[HSE06] VMo (space group Pm-3m), (110) face, 10.7 Å slab: WF = 4.7 eV